r²SCAN+rVV10 predicts that AuAsSe (Pnma) has a G-modulus of 12 GPa and a Young's modulus (Y) of 34 GPa. r²SCAN+rVV10 gives Bi2SeS2 (Pnma) a density of 6.99 g/cm^3, a decomposition energy (negative if stable) of 13 meV per atom and a crystal binding energy relative to isolated atoms of 3.20 eV/atom. RPBE predicts that CaCo2Ga3(100) (Cmcm) (remark: relaxed again to a c axis 8% longer than its try's) has a RPBE ΔE_ads(*N) of -0.55 eV. r2SCAN gives Ti3Pd7 (Pmmm) a volume of 15.1 Å^3/atom. r2SCAN gives Chevrel phase ErMo6S8(11-20) a surface energy per unit area of 0.56 J/m^2. the study of adsorption in the RPA (on RPBE's orbitals and r²SCAN+rVV10's structures) gives the (110) surface of MgBeTe2 (I-42d) (sites: 1) a CO adsorption energy (RPA) of -0.38 eV. HSE06 predicts that layered perovskite strontium pyroniobate (Cmc21) has a heat of formation of -3.03 eV/atom. r²SCANh gives Mg32Si15As (Im-3m) a heat of formation of -0.23 eV/atom. HSE06 gives scandium pyrosilicate (P-1) a computed lowest direct bandgap of 5.78 eV. r²SCANh gives ordered PbZr0.875Ti0.125O3 (Pm-3m) a volume of 14.0 Å^3/atom. r²SCANh predicts that K2PtAs2 (Cmcm) has a magnetic moment per atom of 0.00 Bohr magnetons per atom. r2SCAN predicts that LiIrSn2 (Cmcm) has a density of 9.02 g/cm^3, a decomposition energy (negative if stable) of 38 meV per atom, a crystal binding energy relative to isolated atoms of 4.15 eV/atom and a total density of states (TDOS) at EF of 0.35 per eV per atom.